Task: estimate the RPBE at r2SCAN's lattice result for the B–Ni complex (B_Si–Ni_i) in diamond cubic Si [Fd-3m] (charge -1, C3v symmetry, local vibrational mode: the only one found about its light atoms) (remark: further local modes may be missing).
Answer: harmonic mode frequency ω (64-site supercell, Brillouin zone sampled at one point) 721 cm^-1

Task: estimate the rev-vdW-DF2 result for the band of the bend of OH bonded to Hf and Si (one mode per cell) at the reacting site before the step O-HfCl3* + H2O → O-HfCl2(OH)* + HCl (earlier: HfCl4 binds at O-H and loses Cl as HCl) on hydroxylated (101) face of α-cristobalite SiO2 with 4.9 OH nm⁻² present as single silanols (lateral cell size 1.6 nm²) (remark: such values missed their lab check in r2SCAN+rVV10).
Answer: vibrational frequency in the harmonic approximation 1124 cm^-1